Calculated properties

crystal; space group; case; functional; remark; result
Ag₂Cd₃P₁₀; R3m; hydrogen interstitial defect; HSE06; -; "(+1/-1) transition level above the valence band 1.11 eV; (+1/-1) transition level below the conduction band 0.41 eV"
Ga₄SnO₇; Pmn2₁; oxygen vacancy, 4b (0.14, 0.18, 0.65); DD-RSH-CAM; further charges may be stable; "(+2/0) transition level above the valence band 2.54 eV; (+2/0) transition level below the conduction band 2.63 eV"
GaP; -; phosphorus vacancy paired with a magnesium-on-gallium substitution; r²SCAN; -; "(+2/0) transition level above the valence band 0.01 eV; (0/-1) acceptor level above the valence band 1.11 eV; (-1/-2) double acceptor level above the valence band 1.35 eV; (-2/-3) triple acceptor level above the valence band 1.84 eV"
BaCu₂GeSe₄; P3₁21; potassium-on-barium substitution; r²SCAN+rVV10 with HSE06 band edges; -; "(0/-1) acceptor level above the valence band 0.06 eV; (0/-1) acceptor level below the conduction band 1.61 eV"
CdZn₃S₄; P4̄3m; zinc vacancy; r²SCAN with HSE06 band edges; -; "(+2/0) transition level above the valence band 0.59 eV; (+2/0) transition level below the conduction band 2.35 eV; (-1/-2) double acceptor level above the valence band 1.22 eV; (-1/-2) double acceptor level below the conduction band 1.72 eV"
4H-SiC; -; phosphorus-on-carbon substitution paired with an arsenic-on-silicon substitution; HSE06; "As_Si–P_C(+2) can rearrange into a lower defect; As_Si–P_C(0) can rearrange into a lower defect"; "(+2/0) transition level above the valence band 2.52 eV; (+2/0) transition level below the conduction band 0.62 eV"
β-KBiS₂; -; potassium antisite on the bismuth site; DD-RSH-CAM; further charges may be stable; "(0/-2) transition level above the valence band 0.46 eV; (0/-2) transition level below the conduction band 1.90 eV"
BiInTeS2; P21/m; Sn on Bi's site; DD-RSH-CAM; further charges may be stable; "(+1/-1) transition level above the valence band 0.76 eV; (+1/-1) transition level below the conduction band 0.87 eV"